Calculated properties

HISS run on Fe₃Ir in Pmmn finished: calculated VBM–CBM gap = 0.00 eV